DFT results

transition-state theory on r²SCAN+rVV10 gives the reaction Ru(tmm)(CO)3 → Ru(tmm)(CO)2* + CO (Ru(tmm)(CO)3 = tricarbonyl(trimethylenemethane)ruthenium) at a full inhibitor layer of pivalic acid (bound by tBuCOOH + OH* → C5H9O2* + H2O; 0.7 per nm²) on methylated amorphous SiO2 (a model of SiOCH), with 2.8 Si-CH3 and 1.4 OH per nm² (1.45 nm² cell, gas at 10 Pa) (remark: not checked against measurements; a spectator ligand has slipped on or left its metal; from a constrained structure, not a true saddle; one patch of a glass that a learned potential made; the constraint may raise the top; the slab may have a lower form; the true top may be higher; with estimated vibrations) a log10 of net reaction events per site per second at 150 °C, disregarding competing reactions of -22.8, a log10 of net reaction events per site per second at 250 °C, disregarding competing reactions of -18.6 and a log10 of net reaction events per site per second at 350 °C, disregarding competing reactions of -15.7.